formula	space group	theory	remark	E_form [eV per atom]
RbBiSe2	No. 166	PBE+D3(BJ)	doubtful: it includes the strain energy of another functional's geometry	-0.80